DFT results

| Compound | Symmetry | Case | Theory | Remark | Result |
|---|---|---|---|---|---|
| CaAlSiH | P3m1 | holes | r²SCAN + SOC | The undoped crystal's own electrons and holes change the coefficient by 10 μV/K or more up to 10¹⁸ per cm³ at 600 K and up to 10¹⁹ at 900 K, and the second set's often at heavier doping and lower temperature too. Those values, of which some even have their sign reversed, hang on the gap, and on giving electrons and holes the same relaxation time. r2SCAN usually makes a gap too narrow. HSE06 gives these bands a gap of 0.89 eV | Seebeck coefficient at 600 K (doping 1e+18 per cm³) 463 μV/K; Seebeck coefficient at 600 K (doping 1e+19 per cm³) 294 μV/K; Seebeck coefficient at 600 K (doping 1e+20 per cm³) 134 μV/K; Seebeck coefficient at 600 K (doping 1e+21 per cm³) 70 μV/K |
| Cd2SeS | I-42d | holes | r²SCAN + SOC | - | Seebeck coefficient at 600 K (doping 1e+18 per cm³) 646 μV/K; Seebeck coefficient at 600 K (doping 1e+19 per cm³) 449 μV/K; Seebeck coefficient at 600 K (doping 1e+20 per cm³) 260 μV/K; Seebeck coefficient at 600 K (doping 1e+21 per cm³) 116 μV/K |
| CsGa₇ | R3̄m | hole carriers | r²SCAN + SOC | The undoped crystal's own electrons and holes change the coefficient by 10 μV/K or more up to 10²⁰ per cm³ at 300 K, up to 10²⁰ at 600 K and up to 10²⁰ at 900 K, and the second set's often at heavier doping and lower temperature too. Those values, of which some even have their sign reversed, hang on the overlap, and on giving electrons and holes the same relaxation time. r2SCAN can close a real gap. HSE06 gives these bands no gap | Seebeck coefficient at 600 K (doping 1e+18 per cm³) -43 μV/K; Seebeck coefficient at 600 K (doping 1e+19 per cm³) -43 μV/K; Seebeck coefficient at 600 K (doping 1e+20 per cm³) -44 μV/K; Seebeck coefficient at 600 K (doping 1e+21 per cm³) 1 μV/K |
| Rb₂B₁₂H₁₂ | Fm3̄ | CB electrons | HSE06 + SOC | - | Seebeck coefficient at 600 K (doping 1e+18 per cm³) -512 μV/K; Seebeck coefficient at 600 K (doping 1e+19 per cm³) -316 μV/K; Seebeck coefficient at 600 K (doping 1e+20 per cm³) -138 μV/K |
| PbAlO(BO₃) | Pnma | CB electrons | HSE06 + SOC | - | Seebeck coefficient at 600 K (doping 1e+18 per cm³) -704 μV/K; Seebeck coefficient at 600 K (doping 1e+19 per cm³) -506 μV/K; Seebeck coefficient at 600 K (doping 1e+20 per cm³) -308 μV/K; Seebeck coefficient at 600 K (doping 1e+21 per cm³) -119 μV/K |
| SrSeO₃ | P2₁/m | hole carriers | HSE06 + SOC | - | Seebeck coefficient at 600 K (doping 1e+18 per cm³) 754 μV/K; Seebeck coefficient at 600 K (doping 1e+19 per cm³) 556 μV/K; Seebeck coefficient at 600 K (doping 1e+20 per cm³) 358 μV/K; Seebeck coefficient at 600 K (doping 1e+21 per cm³) 166 μV/K |
| SrNbO₂N | Ima2 | CB electrons | r²SCAN + SOC | The undoped crystal's own electrons and holes change the coefficient by 10 μV/K or more up to 10¹⁸ per cm³ at 900 K, and the second set's often at heavier doping and lower temperature too. Those values hang on the gap, and on giving electrons and holes the same relaxation time. r2SCAN usually makes a gap too narrow. HSE06 gives these bands a gap of 1.37 eV | Seebeck coefficient at 600 K (doping 1e+18 per cm³) -563 μV/K; Seebeck coefficient at 600 K (doping 1e+19 per cm³) -367 μV/K; Seebeck coefficient at 600 K (doping 1e+20 per cm³) -181 μV/K; Seebeck coefficient at 600 K (doping 1e+21 per cm³) -64 μV/K |
| BaAl₄S₇ | Pmn2₁ | hole carriers | r²SCAN + SOC | - | Seebeck coefficient at 600 K (doping 1e+18 per cm³) 682 μV/K; Seebeck coefficient at 600 K (doping 1e+19 per cm³) 484 μV/K; Seebeck coefficient at 600 K (doping 1e+20 per cm³) 286 μV/K; Seebeck coefficient at 600 K (doping 1e+21 per cm³) 99 μV/K |
| SrInAsO | P63mc | holes | r²SCAN + SOC | - | Seebeck coefficient at 600 K (doping 1e+18 per cm³) 529 μV/K; Seebeck coefficient at 600 K (doping 1e+19 per cm³) 335 μV/K; Seebeck coefficient at 600 K (doping 1e+20 per cm³) 171 μV/K; Seebeck coefficient at 600 K (doping 1e+21 per cm³) 74 μV/K |
| Al₂AsP | I4̄2d | CB electrons | r²SCAN + SOC | - | Seebeck coefficient at 600 K (doping 1e+18 per cm³) -550 μV/K; Seebeck coefficient at 600 K (doping 1e+19 per cm³) -353 μV/K; Seebeck coefficient at 600 K (doping 1e+20 per cm³) -169 μV/K; Seebeck coefficient at 600 K (doping 1e+21 per cm³) -50 μV/K |
| wurtzstannite Cu₂ZnSnS₄ | - | CB electrons | r²SCAN + SOC | The undoped crystal's own electrons and holes change the coefficient by 10 μV/K or more up to 10¹⁸ per cm³ at 600 K and up to 10¹⁹ at 900 K, and the second set's often at heavier doping and lower temperature too. Those values hang on the gap, and on giving electrons and holes the same relaxation time. r2SCAN usually makes a gap too narrow. HSE06 gives these bands a gap of 1.22 eV | Seebeck coefficient at 600 K (doping 1e+18 per cm³) -294 μV/K; Seebeck coefficient at 600 K (doping 1e+19 per cm³) -162 μV/K; Seebeck coefficient at 600 K (doping 1e+20 per cm³) -67 μV/K |
| ZnSc₂O₄ | Fd3̄m | CB electrons | r²SCAN + SOC | - | Seebeck coefficient at 600 K (doping 1e+18 per cm³) -490 μV/K; Seebeck coefficient at 600 K (doping 1e+19 per cm³) -295 μV/K; Seebeck coefficient at 600 K (doping 1e+20 per cm³) -123 μV/K |